DFT results

With HSE06 at r2SCAN's lattice, we obtain for C on a lattice site complexed with Te on a lattice site in Si (charge 0, C3v symmetry) an average distance between the defect C and its 3 neighbouring Si atoms in a supercell of 64 lattice sites sampled at a single k-point of 1.875 Å.